DFT results

Task: estimate the r2SCAN meta-GGA result for Bi3InS6 (P21/m, no. 11) (temperature: 300).
Answer: lattice thermal conductivity along c at 300 K by the Boltzmann equation in r2SCAN 0.48 W/(m K)

Task: estimate the r2SCAN meta-GGA result for PbLa2S4 (I-42d, no. 122).
Answer: shear modulus 29 GPa and Young's modulus 77 GPa

Task: estimate the Boltzmann equation in the hybrid HSE06 result for MnIrO4 (I41md, no. 109) (temperature: 300) (remark: without scattering by spins).
Answer: mean lattice thermal conductivity at 300 K by the Boltzmann equation in HSE06 54.38 W/(m K), lattice thermal conductivity in its worst direction at 300 K by the Boltzmann equation in HSE06 50.39 W/(m K) and ratio of the best direction's lattice thermal conductivity to the worst's at 300 K by the Boltzmann equation in HSE06 1.24

Q: What does HSE06 hybrid DFT give for MnZr2Se4 (C2/m, no. 12) (remark: without scattering by electrons or spins, k-mesh untested; metallic, and in good metals electrons carry most of the heat; the lattice part leaves out scattering by electrons, so may be too high)?
A: The lattice thermal conductivity along a at 300 K by the Boltzmann equation in HSE06 is 1.65 W/(m K), the lattice thermal conductivity along b at 300 K by the Boltzmann equation in HSE06 is 2.58 W/(m K), the lattice thermal conductivity along c at 300 K by the Boltzmann equation in HSE06 is 1.55 W/(m K), the mean lattice thermal conductivity with one isotope of each element at 300 K by the Boltzmann equation in HSE06 is 1.95 W/(m K) and the lattice thermal conductivity in its best direction at 300 K by the Boltzmann equation in HSE06 is 2.58 W/(m K).

Task: estimate the r2SCAN+rVV10 result for VSbO5(1 1 0) (C2/c, no. 15).
Answer: ionization energy 9.17 eV

Task: estimate the r2SCAN+rVV10 result for gamma-barium pentafluoroaluminate (P21, no. 4).
Answer: energy of formation -4.12 eV/atom

Task: estimate the r2SCAN+rVV10 result for SrLa4Zn5 (P4/mmm, no. 123).
Answer: calculated band gap 0.00 eV

In experiments on MgSiO3 (Pbcn), the density is 3.101 g/cm³ (protoenstatite, X-ray density). In experiments on MgSiO3 (enstatite, Pbca), the band gap is 8.8 eV (300 K, normal-incidence specular reflectance).
Task: estimate the r2SCAN0 result for MgSiO3 (Pbcn).
Answer: calculated least direct gap 7.93 eV, density 3.15 g/cm³ and energy above competing phases 6 meV/atom